Computed values

Task: estimate the HSE06 ΔSCF on r2SCAN+rVV10 geometries result for a surface O atom (bonded to 2 Si, and to Mo of the adsorbate; 0.5 Å below the adsorbate-free surface's top heavy atom) beside intact adsorbed MoOCl4 on dried amorphous SiO2, with strained, exposed Si and 1.4 free OH per nm² (coverage 0.69 per nm²) (remark: its lab check passed, but had no case like this; one small patch, and a learned potential made the glass; the surface is metastable, as it has a lower form; at best metastable, as a reacted form is lower).
Answer: O 1s core-level binding energy (CLBE, from the surface's pre-adsorption vacuum level, aligned to one measured peak) 537.79 eV and ΔE_B(O 1s) relative to the substrate line -0.37 eV